Computed values

CaFe2Si2 (space group I4/mmm), (101) surface, 3.6 Å film by DFT-LDA (remark: doubtful: it includes the strain energy of another functional's geometry) => surface energy γ 2.12 J m-2
FeLaRuSi2 (100) surface (space group I-4m2), slab thickness = 4.1 Å by DFT (PBEsol) => surface energy γ 2.02 J m-2